Calculated properties

WC+SOC gives ordered Ta₀.₅Nb₀.₅C (P4/mmm) a density of states within about 0.2 eV of the Fermi energy of 0.329 states/eV per atom and an average v_F of 8.558 10⁵ m/s.
MACE-MPA-0 (machine-learned potential) predicts that Fe₄Sb₂Zr₃ (P6̄2m) has an atomic volume of 17.8 A^3/atom.
PET-MAD-S 1.6+D3(BJ) (machine-learned potential) predicts that γ-Si3N4 (Fd-3m) has a total energy with respect to the P63/m structure of 128.9 meV per atom.
PET-OMat-S (machine-learned potential) predicts that HfSi₂Ta (Pmmm) has a Voigt–Reuss–Hill shear modulus of 63.50 GPa, an isotropic Young's modulus in the Voigt–Reuss–Hill (VRH) scheme of 167.0 GPa, a polycrystalline Poisson's ratio ν (Hill average) of 0.315, a v_L (polycrystal) of 4.764 km/s, an isotropic aggregate V_S of 2.477 km/s and a Debye temperature derived from elastic moduli of 323.1 K.
GGA-PBE predicts that ordered Cd₀.₅Zn₀.₅S₀.₁₂₅Te₀.₈₇₅ (Cm) (+1% biaxial strain in the (100) plane) has an atomic volume of 31.7 A^3/atom.
r²SCAN gives Cr₄MoN₅ (P6̄m2) a calculated energy gap of 0.00 eV.
LDA gives a two-dimensional (2D) nanosheet of iridium oxide (+2% biaxial strain in its plane) a vacuum work function of 6.57 eV.
LDA predicts that ordered In₀.₅Al₀.₅As₀.₅Sb₀.₅ (P3m1) (-2% uniaxial strain along [11-20]) has a mean transverse strain ε_trans of 0.536 %.
revPBE gives HfN (P-6m2) (remark: doubtful: it includes the strain energy of another functional's geometry) a total energy with respect to the P63/mmc structure of 356.8 meV per atom.
GGA-PBEsol predicts that NiPdSi₂ (Pmc2₁) (-1% uniaxial strain along [001]) has a calculated energy gap of 0.00 eV.
GGA-PBE predicts that Mg₆SSe₄Te (P3m1) has a hole eff. mass (directional harmonic avg.) of 0.513 mₑ, a Voigt–Reuss–Hill shear modulus of 15.31 GPa, an isotropic Young's modulus in the Voigt–Reuss–Hill (VRH) scheme of 41.14 GPa, a stiffness matrix element C11 of 66.22 GPa and a stiffness matrix element C12 of 35.43 GPa.
GGA-PBEsol predicts that C₂Ca₃Ge₂Hf₃ (P4̄m2) has an atomic volume of 19.1 A^3/atom.
PBE0 gives tetragonal zirconium oxysulfide (-3% uniaxial strain along [110], other dimensions held) a calculated energy gap of 2.07 eV.
PET-OMat-S (machine-learned potential) gives CNNbZr (R3m) an atomic volume of 11.9 A^3/atom.
PET-OMat-S (machine-learned potential) predicts that InBPAs (P3m1) has an E_form of 0.14 eV/atom.
RPBE predicts that ordered W₀.₇₅Mo₀.₂₅O₃ (I4mm) (at 6 GPa) has a calculated energy gap of 0.29 eV.
MACE-MPA-0 (machine-learned potential) gives scandium tantalate (Pnc2) (+1.6% uniaxial strain along [001], other dimensions held) (remark: without LO-TO splitting) a highest-frequency Γ mode without LO–TO splitting of 813 cm-1.
CHGNet 0.3.0+D3(BJ) (machine-learned potential) gives AlN₃Sc₂ (Immm) (-3% biaxial strain in the (001) plane) an atomic volume of 9.8 A^3/atom.
LDA gives α-tin monoxide an E_form of -1.39 eV/atom. Measurements on it find a formation enthalpy of -67.7 kcal/mol (291 K).
PET-OMat-S (machine-learned potential) predicts that ordered Si₁.₅Ge₁.₅N₄ (Pm) (+1.2% biaxial strain in the (001) plane) has an E_strained − E_unstrained of 3.784 meV per atom and a direction-averaged in-plane stress σ_ip (positive for tension) of 4.365 GPa.
SCAN gives O₁₀SbTa₃ (Pm) an effective mass of electrons of 0.60 mₑ.
GGA-PBEsol gives Ba2ZrPbO6 (P4/mmm) (+2% uniaxial strain along [110], other dimensions held) an average distance from each atom to its closest neighbor of 2.288 angstrom, a minimum first-shell distance around O of 2.060 angstrom and a maximum first-shell O–neighbour separation r_max of 2.160 angstrom.
PET-OMat-S (machine-learned potential) predicts that B2 MnNi (+2% biaxial strain in the (001) plane, other dimensions held) has a lowest zone-center optical phonon frequency (negative if imaginary) of 224.4 cm-1.
LDA gives CdNaP (P6₃mc) a Voigt–Reuss–Hill shear modulus of 17.85 GPa, an isotropic Young's modulus in the Voigt–Reuss–Hill (VRH) scheme of 46.00 GPa, a stiffness matrix element C11 of 112.2 GPa, a stiffness matrix element C12 of 46.13 GPa, a stiffness matrix element C13 of 7.09 GPa and a stiffness matrix element C33 of 39.89 GPa.